Calculated properties

NiCo2Pd (space group P3m1)
functional: DFT-PBEsol
volume: 11.6 Å3/atom

AsO2, sheet
functional: hybrid DFT (HSE06)
valence band maximum below the vacuum level: 9.91 eV

tetragonal ordered YGa0.2Al0.8 (1 1 0) (space group P4/mmm), 5.0 Å film
functional: DFT (r2SCAN)
surface energy: 1.11 J/m²

Au5Zn2Ga2 (space group C2/m), (100) surface, 13.8 Å film
functional: DFT-PBEsol
surface energy: 0.85 J/m²

δ-Pd2Al3 (10-10) (space group P-3m1), 7.3 Å film
functional: DFT (r2SCAN)
work function Φ: 4.56 eV

rhombohedral Ti6Al7 (space group R-3m), Ge_{Al} (6-fold site), 1 in 28
functional: DFT-PBEsol
DOS within ~0.4 eV of EF: 0.648 states/eV per atom

rhombohedral Pt2Te3 (space group R-3m)
functional: DFT-PBEsol
DOS within ~0.4 eV of EF: 0.316 states/eV per atom

Ti5MoZn4 (space group P4/mmm), neutral Zn-on-Ti antisite (site 2 of 3), 40-atom cell, from the pure elements
functional: hybrid DFT (HSE06)
remark: doubtful: it includes the strain energy of another functional's geometry
energy of formation: 0.37 eV

monoclinic Ca6SeTe5 (space group C2/m)
functional: M06-SX
calculated bandgap energy: 2.56 eV

HgZn2S3 (space group R3m), Mg substituting for Zn (site 1 of 2), 1 in 8
functional: DFT-PBEsol
substitutional energy: -1.21 eV

monoclinic W4Mo2C3 (space group Cm), Mo_{W} (q = 0) (site 3 of 3), 27-atom cell, from the pure elements
functional: MS-PBEl
remark: doubtful: it includes the strain energy of another functional's geometry
energy of formation: -0.19 eV

SrNi2In2, (001)-oriented film, about 10 Å thick (on the ordered crystal's own axes), with Sn for the outermost In
functional: mBEEF
remark: doubtful
DOS within ~0.2 eV of EF: 0.656 states/eV per atom